interface-near V_Si beneath pseudomorphically strained Ge on Si(001), Δz = 4.8 Å into Si from interface 1, site with coordination 4 (all Si) by hybrid DFT (HSE06) (remark: one site in one model; this method missed its lab check) => isotropic Si-29 hyperfine coupling of the atom with the most spin (charge state -1) -367.1 MHz
2L MoSi<sub>2</sub>N<sub>4</sub> (parallel, AbBcBbA BcCaCcB), vertical pressure P<sub>z</sub> = 4 GPa, site labels in bottom-up order, uppercase anions by rev-vdW-DF2 (remark: not checked against measurements) => computed band gap 1.42 eV